[r²SCAN] interstitial Zn in amorphous WSi2, initial guess: largest voids, structure relaxed, mean across sites (remark: not checked against measurements; a learned potential made the glass; the glass settled further at some sites): dissolution energy relative to bulk Zn = 0.23 eV
[ωB97M-V//ωB97X-D3(BJ)] gas-phase reaction Ru(chd)(CO)2 + SiH3NHSiH3 → RuH(N(SiH3)2)(chd)(CO)2, second reactant: a molecular model of an imide bridge; surface modeled: silicon nitride; chd: 1,3-cyclohexadiene (remark: not checked against measurements; the new group bends back onto the metal, which a surface may not allow; a species has a lower, rearranged form; an atom bridges the metal and another atom in the product): heat of reaction ΔH at 298 K = -33.1 kJ mol⁻¹, Δ_rG(100 °C, 1 bar) = 36.9 kJ mol⁻¹, Δ_rG(200 °C, 1 bar) = 55.8 kJ mol⁻¹, Δ_rG(300 °C, 1 bar) = 74.5 kJ mol⁻¹, Δ_rG(400 °C, 1 bar) = 93.1 kJ mol⁻¹
[r²SCAN] non-crystalline In–Ga–Zn oxide with [In]:[Ga]:[Zn] = 1:1:2, In atom (neighbours O at 2.11, 2.12, 2.16 and 2.21 Å; H at 1.92 Å; nearest metal Zn at 2.99 Å; 1.92 Å from the defect) at an O vacancy holding one H (charge 0; as H on metal; the missing O was bonded to 1 In, 1 Ga and 1 Zn; nearest metals In at 2.0 Å, Zn at 2.2 Å, Ga at 2.4 Å, Zn at 3.1 Å and Zn at 3.2 Å) (remark: not checked against measurements; a learned potential made the glass; it may ionize in a larger cell; this method's Ga and In couplings were 30 to 70% too small in two measured radicals; the isotropic part lacks core polarization; this form is never the stable one in HSE06): isotropic hyperfine constant A_iso of ¹¹⁵In = 1630 MHz, smallest-magnitude principal value of the ¹¹⁵In hyperfine tensor = 1598 MHz, intermediate-magnitude principal value of the ¹¹⁵In hyperfine tensor = 1600 MHz, principal value of A(¹¹⁵In) with the largest magnitude = 1693 MHz
[r²SCAN] hexagonal lanthanum sesquioxide, point defect C_O, μ_tot(q = +6) = 0 μB, μ_tot(q = +5) = 1 μB, q = +5 in a metastable atomic configuration (remark: it has rearranged away from the named sites; one charge is never the lowest (negative U); an unsure charge correction; this method missed its lab check): (6+/5+) charge transition level above the VBM = 2.30 eV, (6+/5+) charge transition level below the CBM = 1.93 eV
[ωB97X-D3(BJ)] vapor-phase conversion of In(C2H5)2(CH3) and Zn(C2H5)2 into In(C2H5)3 and Zn(C2H5)(CH3) by exchange of ligands: r(In–C) of the reacting bond in the first reactant = 2.16 angstrom, Mayer bond order (MBO) of the reactive In–C bond in the first reactant = 1.03, In Hirshfeld charge (first reactant) = 0.58 e, length of the zinc–carbon bond that reacts in the second reactant = 1.96 angstrom, MBO(Zn–C) for the reacting bond in the second reactant = 0.97, net atomic charge of Zn in the second reactant from Hirshfeld analysis = 0.48 e
[LAK on r2SCAN geometries] amorphous InGaZnO4, In atom (with a share of the trapped electrons; neighbours O at 2.21, 2.25, 2.26 and 2.28 Å; nearest metal In at 2.83 Å; 1.59 Å from the defect) at an O vacancy with one H 3.5 Å away (charge -1; as H on metal; the missing O was bonded to 3 In and 1 Ga; the metals nearest to the vacant site are In at 1.6 Å, In at 1.8 Å, In at 2.2 Å, Zn at 3.5 Å and Ga at 3.6 Å) (remark: such values missed their lab check, which had only other elements; a learned potential made the glass; metals trap two of the electrons, and in HSE06 such forms are almost never as stable as charge +1): ¹¹⁵In quadrupole coupling C_Q (eQV_zz/h) = -219 MHz, asymmetry parameter of the nuclear quadrupole interaction = 0.42
[G0W0@ωB97X-D3(BJ)//ωB97X-D3(BJ)] gaseous TeCl(NMe2), name: chloro(dimethylamido)tellurium (remark: not checked against measurements): vertical ionization energy from occupied level 8 (counted from the HOMO, degenerate levels as one) = 14.3 eV, vertical ionization energy from occupied level 9 (counted from the HOMO, degenerate levels as one) = 15.7 eV, vertical ionization energy from occupied level 10 (counted from the HOMO, degenerate levels as one) = 16.0 eV, vertical ionization energy from occupied level 11 (counted from the HOMO, degenerate levels as one) = 19.0 eV, vertical ionization energy from occupied level 12 (counted from the HOMO, degenerate levels as one) = 21.4 eV, vertical ionization energy from occupied level 13 (counted from the HOMO, degenerate levels as one) = 23.3 eV
[r2SCAN+rVV10//rev-vdW-DF2] decomposition of adsorbed CC(O)CHCO to adsorbed OCCHCO and adsorbed atomic carbon on the Rh(100) surface (remark: not checked against measurements): ΔE of reaction with adsorbates at infinite separation = -0.67 eV
[rev-vdW-DF2] amorphous SiO2 with 4.1 OH per nm², band of the Si-O stretch of O bonded to Mo and Si (mixed with the symmetric Mo-O stretch of O bonded to Mo and Si; the higher in wavenumber of 2 such; one mode per cell) at the reacting site before the step O-H* + (O)2MoCl3* → (O)3MoCl2* + HCl (earlier: MoCl5 binds at O-H and loses Cl as HCl, then the grafted group loses Cl as HCl to another O-H), 1.5 nm² cell (remark: such values missed their lab check in r2SCAN+rVV10; one small patch, and a learned potential made the glass): wave number (harmonic) = 929 cm-1
[HISS] sinoite (disilicon dinitride oxide), point defect F_O, M_tot = 0 μ_B at q = +1, M_tot = 1 μ_B at q = 0 (remark: one charge is never the lowest (negative U); from an extrapolated curve; such values missed their lab check): Franck–Condon relaxation energy in charge state 0 after a vertical transition from charge state +1 = 3.25 eV
[HSE06-D3(BJ) on r2SCAN+rVV10 geometries] a parallel bilayer of CdI2-type ZnBr2 midway between AbC AbC and AbC BcA stacking, sites lettered from the bottom, anions in capitals (remark: not checked against measurements; sensitive to the layer spacing, which this method didn't relax): total energy referenced to the AbC AbC stacking order = 14.01 meV per unit cell
[r2SCAN on HSE06 geometries] 4H-SiC (space group P63mc), vanadium (V, which isn't a vacancy) on Si's site next to interstitial C, 4H polytype, charge +2, spin 1/2, on the quasi-cubic site of Si, about Cs symmetry, nucleus: Si with 4 C at 1.86 to 1.92 Å, 3.55 Å from the atom with the most spin, mean of 2 alike: Voronoi spin population of the atom = 0.033 electrons
[r2SCAN+rVV10//rev-vdW-DF2] reaction Zr(cyclo[CCHCHCHCH])(CH3)2(Cp)* → Zr(CH3)2(Cp)* + cyclo[CCHCHCHCH]* on Si-terminated ZrSi2(021) (axes c < a < b) (remark: this method puts whole depositions too far uphill): ΔE of reaction with adsorbates at infinite separation = -0.04 eV
[r2SCAN+rVV10] otherwise clean GaAs(110), reaction CH3* + H* → CH4(g) (recombinative desorption) at two bonded surface atoms (In-CH3 and As-H), 1.35 nm² cell (remark: this method missed its lab check on barriers; a higher saddle may lie on the way): reaction barrier = 1.57 eV, activation energy of the reverse reaction starting from the adsorbed products = 2.17 eV
[PBEsol] diffusion of Zr along the Σ11 (113)[1-10] symmetric tilt GB in fcc Al (remark: the same calculation in r2SCAN missed its lab check): migration energy of the Zr–vacancy pair on Al sites along [1-10] = 0.86 eV, migration energy of the Zr–vacancy pair on Al sites along [33-2] = 1.40 eV
[r2SCAN ΔSCF on r2SCAN+rVV10 geometries] amorphous Al2O3 with 7.2 OH per nm², C atom (in C16H41N4Ta; bonded to 2 H, N and C; one of 6 alike) of reacted Ta(NtBu)(NEt2)3 (turned into C16H41N4Ta (with H2 from the slab, on O)), coverage 0.45 per nm² (remark: not checked against measurements; one small patch, and a learned potential made the glass; the surface is metastable, as it has a lower form; other products may be lower): core-level C 1s binding-energy shift (relative to C bonded to 2 H, N and C in gaseous Ta(NtBu)(NEt2)3, a mean over 6 such atoms) = -0.01 eV, initial-state part of the C 1s shift (relative to C bonded to 2 H, N and C in gaseous Ta(NtBu)(NEt2)3, a mean over 6 such atoms) = 0.65 eV, final-state (screening) part of the C 1s shift (relative to C bonded to 2 H, N and C in gaseous Ta(NtBu)(NEt2)3, a mean over 6 such atoms) = -0.66 eV